HSE06 predicts that Ga3AlN2Sb2 (space group #156) has a softest optical mode frequency at q = 0 (negative if unstable) of -34.86 cm^-1.
PBEsol gives Al2RuTi (space group #225) a magnetic moment per atom of 0.1 μB/atom.
HSE06 predicts that HgPtS2 (space group #156) (remark: doubtful: it relaxed to a cell whose proportions differ from the given one's by over 8%) has an atomic volume of 26 Å³/atom.
PBEsol gives ZnMg2AsClI2 (space group #6) a Hill-averaged shear modulus G_H of 7.64 GPa, a Young's modulus (Voigt–Reuss–Hill average) of 20.22 GPa, a highest Γ-point phonon frequency of the simulation cell of 308.1 cm^-1, a ν_H of 0.323, a longitudinal sound velocity v_l (polycrystalline) of 2.826 km s⁻¹ and a polycrystalline shear wave velocity of 1.445 km s⁻¹.
vdW-DF predicts that potassium hexafluorotantalate (space group #132) (remark: doubtful: it includes the strain energy of another functional's geometry) has a ΔH_f of -3.6 eV per atom.
r2SCAN gives VAgCu2Te4 (space group #111) a calculated band gap of 0.7 eV.
r2SCAN predicts that Zr8AsP3 (space group #107) has an atomic volume of 19 Å³/atom.
r2SCAN gives TaYN2O (space group #46) an atomic volume of 12 Å³/atom.
HSE06 gives Ni4PdCo (space group #65) (+0.75% biaxial strain in the (001) plane) (remark: doubtful: the cell isn't fully relaxed) an atomic volume of 12 Å³/atom.
HSE06+D3 predicts that CaMg2I6 (space group #12) has a mean Ca-site bond distance (CN = 6) of 3.108 Å.
PBEsol gives Al2TlIn2Sb5 (space group #44) an incompressibility of 45 GPa.
PET-OMat-S (machine-learned potential) predicts that ZnPt6Sb (space group #225) has a ΔH_f of -0.3 eV per atom.
r2SCAN gives ZrAg2MgSe4 (space group #121) a D_calc of 4.899 g/cc, a mean nearest-neighbor separation of 2.580 Å, a lattice parameter a of 6.031 Å, a lattice constant c of 12.06 Å and a mean Zr-site bond distance (CN = 4) of 2.548 Å.
HISS predicts that InB3As4 (space group #8) has a calculated band gap of 0.6 eV.
PBEsol gives SiWCN (space group #156) a DOS near E_F (about ±0.2 eV) of 0.641 states/eV per atom, a Fermi velocity averaged over the Fermi surface of 2.737 10⁵ m/s, a Hill-averaged shear modulus G_H of 126.0 GPa, a Young's modulus (Voigt–Reuss–Hill average) of 325.8 GPa, an elastic stiffness constant C11 of 459.6 GPa and an elastic stiffness constant C12 of 131.6 GPa.
mTASK predicts that WMoKCs3O8 (space group #156) (remark: doubtful) has a directional harmonic mean hole mass ⟨1/m_h*⟩⁻¹ of 6.483 m₀.
LDA predicts that SnB2TiO6 (space group #148) (remark: doubtful) has an electron band mass of 1.79 m₀.
PBEsol gives MoMn2Al (space group Fm-3m) a calculated band gap of 0.0 eV.
HSE06 predicts that Al2B3N5 (space group I-4m2) (-2% biaxial strain in the (100) plane) has an atomic volume of 7 Å³/atom.
GW (G₀W₀@HSE06) predicts that GaCdAsS (space group #160) (+2% biaxial strain in the (0001) plane, other dimensions held) has a calculated band gap of 1.5 eV.
MVS gives PdMn7 (space group Fm-3m) (remark: doubtful) a DOS near E_F (about ±0.2 eV) of 0.775 states/eV per atom, a spin polarization near the Fermi level of -10.75 % and a max. atomic spin moment m_s of 3.259 μB.
PET-OMat-S (machine-learned potential) predicts that Ag3Al5 (space group P4mm) has a Hill-averaged shear modulus G_H of 22.31 GPa, a Young's modulus (Voigt–Reuss–Hill average) of 61.45 GPa, an elastic stiffness constant C11 of 119.2 GPa, an elastic stiffness constant C12 of 63.48 GPa, an elastic stiffness constant C13 of 67.95 GPa and an elastic stiffness constant C33 of 114.1 GPa.
LDA predicts that Al3Au2 (space group #164) has an atomic volume of 17 Å³/atom.
HSE06 predicts that Ag2SrTe2 (space group #164) has an atomic volume of 30 Å³/atom.